Calculated properties

Task: estimate the r2SCAN+rVV10 result for the band of the C-C stretch of CH2 bonded to two C (mixed with the skeletal bend at CH2 bonded to two C; C-C stretch of CH2 bonded to C and N; one mode per cell) at the reacting site after the step O-H* + SiMe3(NC4H8) → O-SiMe2(NC4H8)* + CH4 on α-cristobalite SiO2(101) surface with 4.9 single silanol groups per nm² (in-plane cell area of 1.6 nm²) (remark: such values missed their lab check in r2SCAN+rVV10; the product may have lower forms).
Answer: vibrational frequency in the harmonic approximation 909 cm^-1

Task: estimate the harmonic transition-state theory on rev-vdW-DF2 result for Si2H6(ads) → SiH3SiH2(ads) + H(ads) on Ir(211) with 1.6 nm⁻² of preadsorbed hexafluoroacetylacetonate (1.82 nm² cell, hfac: hexafluoroacetylacetonate) (remark: this method missed its lab check on clean surfaces' barriers; it may split as it lands).
Answer: 200 °C forward rate constant, log10(k/s⁻¹) 9.2, 300 °C forward rate constant, log10(k/s⁻¹) 9.5 and 400 °C forward rate constant, log10(k/s⁻¹) 9.7

Task: estimate the TASK result for near-interfacial O_i defect in an a-Al2O3/a-SiO2 stack (0.5 Å into amorphous Al2O3 from interface 2, bonded to 1 O + 1 Si at charge +1 and to 1 Al + 1 Si at charge -2) (remark: one site in one model; the defect moves or rebonds away from this site; the same calculation in HSE06 missed its lab check).
Answer: -1/-2 trap level above the valence band edge of amorphous Al2O3 1.36 eV

Task: estimate the HSE06 on r2SCAN+rVV10 geometries result for polar orthorhombic (Pca21) ZrO2 with In on 6.25% of the cation sites and compensating vacancies on 1.56% of the O sites ((111) film at -2% biaxial strain, one quasi-random Zr30In2O63 cell, uniform polarization reversal with the polar and spacer layers swapping roles).
Answer: theoretical bandgap (at the transition state) 5.1 eV

Task: estimate the PBE0-D3(BJ)//ωB97X-D3(BJ) result for the gas-phase ion-pair formation e⁻ + Ti(NMe2)3(O2CH) → Ti(NMe2)3⁺ + O2CH⁻ + e⁻ (remark: not checked against measurements).
Answer: 0 K thermochemical limit for the reaction 7.06 eV

Q: What does r2SCAN+rVV10 on r2SCAN geometries give for an excess W atom dissolved in OSG (SiCOH) with 1 methyl : 3 Si (charge q = +2, EF − E_VBM = Eg/2, mean of the per-cell minimum-energy sites) (remark: not checked against measurements; the glass is a bond-switching model)?
A: The solution energy with respect to elemental bulk W is 7.11 eV and the solution energy (atomic W reference) is -1.24 eV.

Q: What does DD-PBE0 on HSE06 geometries give for the aluminum-vacancy pair (Al_Zr–V_O) in ordered Hf0.5Zr0.5O2 (space group No. 7) (polar orthorhombic phase, Hf and Zr in alternate (001) planes, charge 0, spin 1/2, on the O site with 2 Hf and 2 Zr at a mean 2.19 Å, about C1 symmetry, nucleus: Al with 6 O at 1.90 to 2.14 Å, part of the defect, 3.8 Å from the atom with the most spin)?
A: The quadrupole coupling constant CQ(²⁷Al) is -4.19 MHz and the local spin population from Voronoi analysis is 0.002 electrons.

Task: estimate the LDA on r2SCAN+rVV10 geometries result for a parallel-plate capacitor of wurtzite-type Al0.67Sc0.33N(0001) with both Mo(110) plates grounded (8 cation planes thick, ordered alloy with zigzag chains of the rarer cation, bcc Mo strained to fit the film, abrupt single-domain model, with Ta in place of the metal of the electrode's first plane at its top interface, polarized toward the top interface) (remark: not checked against measurements).
Answer: out-of-plane electric field E_film (negative if opposed to the polarization P) 1.9 MV/cm

Task: estimate the LC-ωPBE-D3(BJ)/SMD//B3LYP-D4 result for neutral Si–O bond hydrolysis in Si(OH)2F–OSi(OH)3 (SiO2 cluster model) in water (1 extra explicit H2O, pure water, associative mechanism) (remark: this method missed its lab check).
Answer: Gibbs free energy of association of the separated reactants into the reactant complex at 25 °C 6.5 kJ mol⁻¹, Gibbs free energy of the first transition state (Si-O bond formation) relative to the separated reactants at 25 °C 45.3 kJ mol⁻¹, ΔG of the first intermediate (adduct) vs. separated reactants at 25 °C 36.8 kJ mol⁻¹, Gibbs energy ΔG at 25 °C of transition state 2 (2 hydrogen transfers) referenced to infinitely separated reactants 76.3 kJ mol⁻¹, relative Gibbs energy of the adduct INT2 (25 °C, separated reactants as zero) 55.4 kJ mol⁻¹ and Gibbs free energy change from the separated reactants to the product complex at 25 °C 29.7 kJ mol⁻¹

Q: What does r2SCAN+rVV10 give for the band of the O-H stretch of weakly hydrogen-bonded OH bonded to two Zn (one mode per cell) at the reacting site after the step O-H* + O-AlCl2* → (O)2AlCl* + HCl (earlier: AlCl3 monomer binds at O-H and loses Cl as HCl) on InGaZnO4 (amorphous, surface OH: 6.9 nm⁻²) (in-plane cell area of 1.2 nm²) (remark: such values missed their lab check in r2SCAN+rVV10; one small patch, and a learned potential made the glass; other bonds also changed, which the equation doesn't show; the product may have lower forms)?
A: The vibrational frequency in the harmonic approximation is 3639 cm^-1 and the harmonic vibrational frequency upon H-to-D isotopic substitution is 2649 cm^-1.

Task: estimate the r2SCAN+rVV10 result for a bilayer van der Waals heterostructure of MgCl2 on HfS2 in the antiparallel AbC AcB configuration (stacking listed bottom to top, anions in uppercase, layers strained to a common in-plane lattice constant) (remark: not checked against measurements).
Answer: zone-center VBM energy with the top-side vacuum level set to zero -6.639 eV, layer 1 character of the valence-band maximum (bottom layer = 1) 100 %, layer 2 character of the valence-band maximum (bottom layer = 1) 0.00 %, conduction band edge at M with respect to the vacuum level above the slab -5.042 eV, proportion of the conduction-band-edge state localised in layer 1 from the bottom 100 % and proportion of the conduction-band-edge state localised in layer 2 from the bottom 0.00 %

Task: estimate the ωB97M-V/SMD//B3LYP-D4 result for the first transition state in the aqueous cleavage of the Si-O bond of Si(OH)3-OB(OH)3⁻ (a cluster model of borosilicate glass) by water (helped by NH3) (3 further explicit waters, etchant at 1 mol/L, associative path; at this point: Si-O forms and H transfer).
Answer: Wiberg bond index (WBI) for the Si-O bond to the departing group 0.60, intrinsic atomic orbital (IAO) charge on the Si center 1.84 e, IAO charge on the leaving O -0.90 e and bond order (Wiberg) of the nascent Si–O bond 0.39